First-principles data

[r2SCAN] ScY3C2Te2 (space group P3m1): L* value = 68, redness (a*) = -5, CIELAB b* = 13, chroma in the CIE L*a*b* colour space = 14
[r2SCAN] Au7Pt5Ba (space group Imm2): L* value = 78, redness (a*) = 2, CIELAB b* = 5, chroma in the CIE L*a*b* colour space = 6
[r2SCAN] Rh3Zr2Hf3 (space group Immm): L* value = 80, redness (a*) = 1, CIELAB b* = 10, chroma in the CIE L*a*b* colour space = 10
[r2SCAN] Y6Ge3SeS2 (space group C2/m): L* value = 65, redness (a*) = 2, CIELAB b* = 1, chroma in the CIE L*a*b* colour space = 2